Computed values

rhombohedral ordered Cd0.4Mg0.6S0.4Te0.6 (R3m), under biaxial strain of +1% in the (0001) plane by r2SCAN => strain energy per atom 1.449 meV per atom, average in-plane stress (tensile positive) 0.765 GPa
orthorhombic HfSiC2 (Pmc21), under biaxial strain of -3.6% in the (001) plane by PBEsol => strain energy per atom 33.32 meV per atom, average in-plane stress (tensile positive) -10.81 GPa
ZrRu2Sn (Fm-3m), +0.5% biaxial strain in the (001) plane by MS-PBEl => strain energy per atom 0.888 meV per atom, average in-plane stress (tensile positive) 1.956 GPa
monoclinic PbCd3S4 (Cm), +3% biaxial strain in (100), no Poisson relaxation by PBEsol => strain energy per atom 13.39 meV per atom, average in-plane stress (tensile positive) 2.635 GPa
cubic Na3TeF (Pm-3m), uniaxial [111] strain of +3.6%, laterally clamped by PET-OMAD-S (machine-learned potential) => strain energy per atom 4.200 meV per atom, longitudinal stress in uniaxial tension (+) or compression (−) 1.748 GPa
TlGaSSe (P63mc), +3.6% biaxial strain in the (0001) plane by LDA => strain energy per atom 16.09 meV per atom, average in-plane stress (tensile positive) 2.818 GPa
monoclinic MgAu2F8 (C2/m), under biaxial strain of -1.5% in the (001) plane by r2SCAN+D3(BJ) => strain energy per atom 2.868 meV per atom, average in-plane stress (tensile positive) -2.328 GPa
rhombohedral ordered AlP0.75Sb0.25 (R3m), +2.4% uniaxial deformation along [0001] by GFN1-xTB (tight binding) => strain energy per atom 4.585 meV per atom, longitudinal stress in uniaxial tension (+) or compression (−) 2.742 GPa
trigonal In2Al4P3As3 (P3m1), under biaxial strain of -1% in the (0001) plane by PBEsol => strain energy per atom 2.259 meV per atom, average in-plane stress (tensile positive) -1.576 GPa
trigonal NaInSe2 (P-3m1), under biaxial strain of -2% in the (0001) plane by PBEsol => strain energy per atom 6.756 meV per atom, average in-plane stress (tensile positive) -2.337 GPa
monoclinic AlGaTe3 (Cc), under biaxial strain of -1% in the (100) plane by LDA => strain energy per atom 1.629 meV per atom, average in-plane stress (tensile positive) -0.823 GPa
monoclinic Bi2Se3 (P21/m), under biaxial strain of -3% in the (100) plane by PET-MAD-S 1.6 (machine-learned potential) => strain energy per atom 10.69 meV per atom, average in-plane stress (tensile positive) -1.785 GPa